When trigonal B₆PBi₃Sb₂ (P3m1, trigonal) (+2.4% uniaxial strain along [1-100]) is calculated with HSEsol, the theoretical band gap is 0.21 eV.
When trigonal Al₃CuCo₂ (P3m1, trigonal) is calculated with SevenNet-0 (machine-learned potential), the shear modulus (Hill average) is 35.85 GPa, the Young's modulus (Hill average) is 97.34 GPa, the elastic constant C11 is 171.8 GPa, the elastic constant C12 is 98.75 GPa, the elastic constant C13 is 71.70 GPa and the elastic constant C33 is 198.5 GPa.